Calculations on an isolated pair of neutral He and Br atoms (lowest electronic state found, relative to the separate atoms) with scalar-relativistic LDA (remark: not checked against measurements) yield an E_int at R = 1.3 Å of 5.198 eV, an E_int at R = 1.4 Å of 3.545 eV, an E_int at R = 1.5 Å of 2.395 eV, an E_int at R = 1.6 Å of 1.597 eV, an E_int at R = 1.8 Å of 0.671 eV and an E_int at R = 2 Å of 0.247 eV.

With scalar-relativistic MP2, we obtain for an isolated neutral Ar–Xe atom pair (ΔE = E_pair − ΣE_atom, lowest electronic state identified) (remark: the same calculation in r2SCAN missed its lab check on noble gases' repulsion below 80 eV) an E_int at R = 2.6 Å of 1.376 eV, an E_int at R = 2.8 Å of 0.685 eV, an E_int at R = 3 Å of 0.321 eV, an E_int at R = 3.25 Å of 0.106 eV, an E_int at R = 3.5 Å of 0.020 eV and an E_int at R = 3.75 Å of -0.010 eV.

With scalar-relativistic CCSD(T), we obtain for an isolated pair of neutral Li and Si atoms (lowest electronic state found, relative to the separate atoms) (remark: not checked against measurements) an E_int at R = 0.6 Å of 90.75 eV, an E_int at R = 0.7 Å of 54.95 eV, an E_int at R = 0.8 Å of 34.92 eV, an E_int at R = 0.9 Å of 23.31 eV, an E_int at R = 1 Å of 16.24 eV and an E_int at R = 1.1 Å of 11.65 eV.

Calculations on an isolated neutral Ti–Pd atom pair (ΔE = E_pair − ΣE_atom, lowest electronic state identified) with scalar-relativistic CCSD(T) (remark: not checked against measurements; less sure, as one determinant describes the pair poorly) yield an E_int at R = 2 Å of -1.815 eV.

With scalar-relativistic r²SCAN, we obtain for an isolated neutral Nb–Hf atom pair (ΔE = E_pair − ΣE_atom, lowest electronic state identified) (remark: not checked against measurements; lacks spin-orbit coupling, which matters here) an E_int at R = 1.1 Å of 129.1 eV, an E_int at R = 1.2 Å of 79.24 eV, an E_int at R = 1.3 Å of 48.04 eV, an E_int at R = 1.4 Å of 28.21 eV, an E_int at R = 1.5 Å of 15.76 eV and an E_int at R = 1.6 Å of 8.091 eV.

Calculations on an isolated neutral P–Os atom pair (ΔE = E_pair − ΣE_atom, lowest electronic state identified) with scalar-relativistic PBE0 (remark: not checked against measurements) yield an E_int at R = 0.6 Å of 877.5 eV, an E_int at R = 0.7 Å of 517.8 eV and an E_int at R = 0.8 Å of 316.5 eV.

Calculations on an isolated pair of neutral Ca and Ga atoms (lowest electronic state found, relative to the separate atoms) with scalar-relativistic LDA (remark: not checked against measurements) yield an E_int at R = 1.1 Å of 62.99 eV, an E_int at R = 1.2 Å of 41.75 eV, an E_int at R = 1.3 Å of 27.92 eV, an E_int at R = 1.4 Å of 18.92 eV, an E_int at R = 1.5 Å of 12.99 eV and an E_int at R = 1.6 Å of 9.020 eV.

With scalar-relativistic ωB97M-V, we obtain for an isolated neutral F–Na atom pair (ΔE = E_pair − ΣE_atom, lowest electronic state identified) (remark: not checked against measurements) an E_int at R = 1.4 Å of -0.616 eV and an E_int at R = 1.5 Å of -2.607 eV.

With scalar-relativistic Hartree-Fock, we obtain for an isolated neutral He–Nb atom pair (ΔE = E_pair − ΣE_atom, lowest electronic state identified) (remark: not checked against measurements) an E_int at R = 1.3 Å of 5.767 eV, an E_int at R = 1.4 Å of 3.656 eV, an E_int at R = 1.5 Å of 2.308 eV, an E_int at R = 1.6 Å of 1.463 eV, an E_int at R = 1.8 Å of 0.629 eV and an E_int at R = 2 Å of 0.329 eV.

Calculations on an isolated neutral Ne–Ru atom pair (ΔE = E_pair − ΣE_atom, lowest electronic state identified) with scalar-relativistic Hartree-Fock (remark: not checked against measurements) yield an E_int at R = 0.2 Å of 8291.9 eV, an E_int at R = 0.25 Å of 5129.1 eV, an E_int at R = 0.3 Å of 3339.0 eV, an E_int at R = 0.35 Å of 2285.5 eV, an E_int at R = 0.4 Å of 1633.1 eV and an E_int at R = 0.45 Å of 1198.3 eV.

With scalar-relativistic Hartree-Fock, we obtain for an isolated neutral Co–Cd atom pair (ΔE = E_pair − ΣE_atom, lowest electronic state identified) (remark: not checked against measurements) an E_int at R = 2.2 Å of 2.379 eV and an E_int at R = 2.4 Å of 1.358 eV.

Calculations on an isolated neutral Ca–Rb atom pair (ΔE = E_pair − ΣE_atom, lowest electronic state identified) with scalar-relativistic PBE0 (remark: not checked against measurements) yield an E_int at R = 2 Å of 6.105 eV, an E_int at R = 2.2 Å of 3.746 eV, an E_int at R = 2.4 Å of 2.460 eV, an E_int at R = 2.6 Å of 1.692 eV, an E_int at R = 2.8 Å of 1.183 eV and an E_int at R = 3 Å of 0.833 eV.

Calculations on an isolated neutral He–As atom pair (ΔE = E_pair − ΣE_atom, lowest electronic state identified) with scalar-relativistic LDA (remark: not checked against measurements) yield an E_int at R = 1.3 Å of 3.611 eV, an E_int at R = 1.4 Å of 2.645 eV, an E_int at R = 1.5 Å of 2.069 eV, an E_int at R = 1.6 Å of 1.732 eV, an E_int at R = 1.8 Å of 1.423 eV and an E_int at R = 2 Å of 0.738 eV.

Calculations on an isolated neutral Na–Re atom pair (ΔE = E_pair − ΣE_atom, lowest electronic state identified) with scalar-relativistic ωB97M-V (remark: not checked against measurements; lacks spin-orbit coupling, which matters here) yield an E_int at R = 2.6 Å of 0.152 eV.

Calculations on an isolated neutral Ti–Cd atom pair (ΔE = E_pair − ΣE_atom, lowest electronic state identified) with scalar-relativistic LDA (remark: not checked against measurements) yield an E_int at R = 1.3 Å of 39.23 eV, an E_int at R = 1.4 Å of 26.31 eV, an E_int at R = 1.5 Å of 17.74 eV, an E_int at R = 1.6 Å of 11.73 eV, an E_int at R = 1.8 Å of 4.900 eV and an E_int at R = 2 Å of 1.664 eV.

With scalar-relativistic r²SCAN, we obtain for an isolated neutral Cl–Ca atom pair (ΔE = E_pair − ΣE_atom, lowest electronic state identified) (remark: not checked against measurements) an E_int at R = 0.15 Å of 11743.2 eV, an E_int at R = 0.2 Å of 6744.0 eV, an E_int at R = 0.25 Å of 4315.0 eV, an E_int at R = 0.3 Å of 2938.2 eV, an E_int at R = 0.35 Å of 2017.3 eV and an E_int at R = 0.4 Å of 1430.3 eV.

Calculations on an isolated neutral N–K atom pair (ΔE = E_pair − ΣE_atom, lowest electronic state identified) with scalar-relativistic ωB97M-V (remark: not checked against measurements) yield an E_int at R = 0.8 Å of 71.75 eV, an E_int at R = 0.9 Å of 41.06 eV, an E_int at R = 1 Å of 23.97 eV, an E_int at R = 1.1 Å of 14.48 eV, an E_int at R = 1.2 Å of 9.156 eV and an E_int at R = 1.3 Å of 6.077 eV.

With scalar-relativistic LDA, we obtain for an isolated pair of neutral In and I atoms (lowest electronic state found, relative to the separate atoms) (remark: not checked against measurements) an E_int at R = 2.4 Å of -3.681 eV.

Calculations on an isolated neutral Nb–Sb atom pair (ΔE = E_pair − ΣE_atom, lowest electronic state identified) with scalar-relativistic r²SCAN (remark: not checked against measurements) yield an E_int at R = 2.4 Å of -2.389 eV.

With scalar-relativistic MP2, we obtain for an isolated neutral Na–V atom pair (ΔE = E_pair − ΣE_atom, lowest electronic state identified) (remark: not checked against measurements; less sure, as one determinant describes the pair poorly) an E_int at R = 1.8 Å of 2.487 eV, an E_int at R = 2 Å of 1.087 eV, an E_int at R = 2.2 Å of 0.270 eV, an E_int at R = 2.4 Å of -0.178 eV and an E_int at R = 2.6 Å of -0.405 eV.

With scalar-relativistic PBE0, we obtain for an isolated pair of neutral Ti and Ag atoms (lowest electronic state found, relative to the separate atoms) (remark: not checked against measurements) an E_int at R = 2 Å of 0.660 eV, an E_int at R = 2.2 Å of -0.646 eV and an E_int at R = 2.4 Å of -1.223 eV.

Calculations on an isolated neutral Be–Ta atom pair (ΔE = E_pair − ΣE_atom, lowest electronic state identified) with scalar-relativistic r²SCAN (remark: not checked against measurements) yield an E_int at R = 0.15 Å of 8663.3 eV, an E_int at R = 0.2 Å of 4776.3 eV, an E_int at R = 0.25 Å of 2893.5 eV, an E_int at R = 0.3 Å of 1884.6 eV, an E_int at R = 0.35 Å of 1283.9 eV and an E_int at R = 0.4 Å of 897.7 eV.

With scalar-relativistic CCSD(T), we obtain for an isolated neutral Ar–Hf atom pair (ΔE = E_pair − ΣE_atom, lowest electronic state identified) (remark: not checked against measurements; lacks spin-orbit coupling, which matters here) an E_int at R = 2.8 Å of 0.352 eV, an E_int at R = 3 Å of 0.241 eV, an E_int at R = 3.25 Å of 0.120 eV and an E_int at R = 3.5 Å of 0.054 eV.

Calculations on an isolated neutral Ar–Lu atom pair (ΔE = E_pair − ΣE_atom, lowest electronic state identified) with scalar-relativistic ωB97M-V (remark: not checked against measurements) yield an E_int at R = 0.3 Å of 7450.1 eV, an E_int at R = 0.35 Å of 4969.7 eV, an E_int at R = 0.4 Å of 3436.6 eV, an E_int at R = 0.45 Å of 2416.6 eV, an E_int at R = 0.5 Å of 1725.1 eV and an E_int at R = 0.6 Å of 939.4 eV.